Computed values

## α-quartz SiO2 (P3221), Hf on Si's site next to interstitial Li, charge 0, spin 1/2, about C2 symmetry, nucleus: O with 2 Si at 1.60 to 1.62 Å, 4.03 Å from the atom with the most spin, mean of 2 alike
HSE results
remark: this charge is never the stable one
principal component of A(¹⁷O) with the smallest absolute value: -3.38 MHz
oxygen-17 hyperfine interaction tensor eigenvalue with the middle absolute value: -3.45 MHz
largest-magnitude principal value of the ¹⁷O hyperfine tensor: -4.33 MHz
core-polarisation term of the isotropic ¹⁷O HFCC: 0.06 MHz

## α-Al₂O₃, Y-Ga pair (Y(Al)–Ga(Al)), charge -1, spin 1/2, about C1 symmetry, nucleus: O with 2 Al at 1.70 to 1.78 Å and 1 Y at 2.03 Å, 2.39 Å from the atom with the most spin
HSE results
remark: this charge is never the stable one
principal component of A(¹⁷O) with the smallest absolute value: -63.3 MHz
oxygen-17 hyperfine interaction tensor eigenvalue with the middle absolute value: -63.8 MHz
largest-magnitude principal value of the ¹⁷O hyperfine tensor: -103 MHz
core-polarisation term of the isotropic ¹⁷O HFCC: 9.71 MHz

## monoclinic HfO₂ (P2₁/c, monoclinic), vacancy-Ba pair (Va(O)–Ba(Hf)), charge -1, spin 1/2, on the O site with 3 Hf at a mean 2.08 Å, about C1 symmetry, nucleus: O with 4 Hf at 2.17 to 2.27 Å, 2.19 Å from the atom with the most spin
HSE results
principal component of A(¹⁷O) with the smallest absolute value: -20.0 MHz
oxygen-17 hyperfine interaction tensor eigenvalue with the middle absolute value: -20.4 MHz
largest-magnitude principal value of the ¹⁷O hyperfine tensor: -38.6 MHz
core-polarisation term of the isotropic ¹⁷O HFCC: 3.90 MHz

## ZnO, Ga-Ag pair (Ga(Zn)–Ag(Zn)), charge +1, spin 1/2, about C1 symmetry, nucleus: O with 4 Zn at 1.97 to 2.02 Å, 3.04 Å from the atom with the most spin
HSE results
principal component of A(¹⁷O) with the smallest absolute value: -6.21 MHz
oxygen-17 hyperfine interaction tensor eigenvalue with the middle absolute value: -6.24 MHz
largest-magnitude principal value of the ¹⁷O hyperfine tensor: -13.5 MHz
core-polarisation term of the isotropic ¹⁷O HFCC: 1.77 MHz

## cubic Y2O3 (Ia-3), Ca on Y's site next to Ge on Y's site, charge +2, spin 1, on the Y site with 6 O at a mean 2.28 Å and the Y site with 6 O at a mean 2.28 Å, about C1 symmetry, nucleus: O with 1 Ge at 1.78 Å, 2 Y at 2.46 to 2.64 Å and 1 Ca at 2.68 Å, 3.08 Å from the atom with the most spin
HSE results
principal component of A(¹⁷O) with the smallest absolute value: -1.14 MHz
oxygen-17 hyperfine interaction tensor eigenvalue with the middle absolute value: 2.41 MHz
largest-magnitude principal value of the ¹⁷O hyperfine tensor: -11.7 MHz
core-polarisation term of the isotropic ¹⁷O HFCC: 4.65 MHz

## m-ZrO₂, Ta-Al pair (Ta(Zr)–Al(Zr)), charge -1, spin 1/2, about C1 symmetry, nucleus: O with 1 Al at 2.08 Å, 2 Zr at 2.15 to 2.46 Å and 1 Ta at 2.23 Å, 2.23 Å from the atom with the most spin
HSE results
principal component of A(¹⁷O) with the smallest absolute value: 2.92 MHz
oxygen-17 hyperfine interaction tensor eigenvalue with the middle absolute value: 4.89 MHz
largest-magnitude principal value of the ¹⁷O hyperfine tensor: -7.24 MHz
core-polarisation term of the isotropic ¹⁷O HFCC: 1.46 MHz

## HfZrO₄ (Pc, monoclinic), N-N pair (N(O)–N(O)), polar orthorhombic phase, Hf and Zr in alternate (001) planes, charge +1, spin 1/2, on the O site with 1 Hf and 2 Zr at a mean 2.11 Å and the O site with 1 Hf and 2 Zr at a mean 2.11 Å, about C1 symmetry, nucleus: O with 2 Zr at 2.11 to 2.34 Å and 2 Hf at 2.14 to 2.16 Å, 2.53 Å from the atom with the most spin
HSE results
principal component of A(¹⁷O) with the smallest absolute value: -3.28 MHz
oxygen-17 hyperfine interaction tensor eigenvalue with the middle absolute value: -3.38 MHz
largest-magnitude principal value of the ¹⁷O hyperfine tensor: -8.19 MHz
core-polarisation term of the isotropic ¹⁷O HFCC: 0.89 MHz

## MgO, Ti-Ga pair (Ti(Mg)–Ga(Mg)), charge 0, spin 1/2, about C2v symmetry, nucleus: O with 1 Ga at 2.08 Å and 5 Mg at 2.12 to 2.15 Å, 4.35 Å from the atom with the most spin, mean of 2 alike
HSE results
remark: this charge is never the stable one
principal component of A(¹⁷O) with the smallest absolute value: 15.3 MHz
oxygen-17 hyperfine interaction tensor eigenvalue with the middle absolute value: 15.3 MHz
largest-magnitude principal value of the ¹⁷O hyperfine tensor: 20.8 MHz
core-polarisation term of the isotropic ¹⁷O HFCC: -1.34 MHz

## beta-Ga2O3 (C2/m), Cl on O's site next to Fe on Ga's site, charge +1, spin 5/2, on the O site with 3 Ga at a mean 1.91 Å and the Ga site with 6 O at a mean 2.00 Å, about C1 symmetry, nucleus: O with 2 Ga at 1.84 to 1.85 Å and 1 Fe at 1.93 Å, 1.93 Å from the atom with the most spin
HSE results
principal component of A(¹⁷O) with the smallest absolute value: -12.1 MHz
oxygen-17 hyperfine interaction tensor eigenvalue with the middle absolute value: -15.8 MHz
largest-magnitude principal value of the ¹⁷O hyperfine tensor: -19.0 MHz
core-polarisation term of the isotropic ¹⁷O HFCC: 3.28 MHz

## rutile GeO₂, Y on the Ge site, charge +1, spin 1, about C2v symmetry, nucleus: O with 3 Ge at 1.88 to 1.92 Å, 2.59 Å from the atom with the most spin, mean of 4 alike
HSE results
principal component of A(¹⁷O) with the smallest absolute value: 0.10 MHz
oxygen-17 hyperfine interaction tensor eigenvalue with the middle absolute value: 0.42 MHz
largest-magnitude principal value of the ¹⁷O hyperfine tensor: -10.9 MHz
core-polarisation term of the isotropic ¹⁷O HFCC: 2.95 MHz